Computed values

formula; symmetry; system; functional; remark; result; experiment
C5H11NO2; P21/c; at 6 GPa; r2SCAN+D3(BJ)-ATM; doubtful; directional harmonic mean hole mass ⟨1/mh*⟩⁻¹ 3.240 m_0; -
ZnO; P3m1; -; rMS-RPBEl; -; electron band mass 0.14 m_0; ZnO (phase not stated): electron mass = 0.24 m_e (single crystal, bare mass, above LO phonon frequency, Faraday effect)